DFT-r2SCAN gives Nd5 Tl3 (space group I4/mcm, no. 140) a total spin moment without the 4f contribution (with SOC) of 0.75 μB per formula unit.